First-principles data

Cu2Al2Te3S (space group C2)
functional: r2SCAN meta-GGA
powder d: 17.1 pm/V
largest d with pump and harmonic polarised alike: 28.6 pm/V
Miller ratio: 0.048 pm/V

quartz-type BAsO4 (space group P3121)
functional: r2SCAN meta-GGA
powder d: 1.33 pm/V
largest d with pump and harmonic polarised alike: 1.92 pm/V
Miller ratio: 0.150 pm/V

ZrSrBaS4 (space group I4mm, #107)
functional: r2SCAN meta-GGA
powder d: 2.42 pm/V
largest d with pump and harmonic polarised alike: 5.85 pm/V
Miller ratio: 0.015 pm/V

Pd4Zr3Sb4 (space group I-42m, #121)
functional: r2SCAN meta-GGA
powder d: 95.7 pm/V
largest d with pump and harmonic polarised alike: 131 pm/V
Miller ratio: 0.023 pm/V

AuAgY2O4 (space group P-6m2, #187)
functional: r2SCAN meta-GGA
powder d: 0.38 pm/V
largest d with pump and harmonic polarised alike: 0.55 pm/V
Miller ratio: 0.007 pm/V

Be3ZnSe4 (space group P-43m, #215)
functional: r2SCAN meta-GGA
powder d: 5.22 pm/V
largest d with pump and harmonic polarised alike: 7.13 pm/V
refractive index: 2.403
Miller ratio: 0.048 pm/V

Li8GeO6 (space group P6_3cm, #185)
functional: r2SCAN meta-GGA
powder d: 0.37 pm/V
largest d with pump and harmonic polarised alike: 0.42 pm/V
Miller ratio: 0.068 pm/V

Zn(NH3)CO3 (space group Pna2_1, #33)
functional: r2SCAN meta-GGA
powder d: 0.55 pm/V
largest d with pump and harmonic polarised alike: 0.86 pm/V
Miller ratio: 0.180 pm/V